At the r2SCAN on r2SCAN+rVV10 geometries level, a surface O atom (bonded to H and Al, and to Al of the adsorbate; 0.2 Å below the adsorbate-free surface's top heavy atom) beside reacted AlMe3 (split into C2H6Al (on O) and CH3 (on Al)) on amorphous Al₂O₃ bearing 7.2 OH groups per square nanometer (coverage = 0.90/nm2) (remark: one small patch, and a learned potential made the glass; the surface is metastable, as it has a lower form; other products may be lower) shows a Q_Bader of O (ground state) of -1.49 e and a final-state Bader charge of O, including the core-hole charge of -0.86 e.
At the r2SCAN on r2SCAN+rVV10 geometries level, a surface O atom (bonded to H, and to F of the adsorbate; accepting an H bond from O, donating an H bond to O; 1.0 Å above the adsorbate-free surface's top heavy atom) beside reacted F2 (split into F (on Si) and FHO (with OH from the slab, with no bond to the surface)) on (101)-oriented α-cristobalite SiO₂ with a single-silanol surface concentration of 4.9 × 10¹⁴ cm⁻² (coverage = 0.61/nm2) (remark: other products may be lower) shows a Q_Bader of O (ground state) of -0.49 e.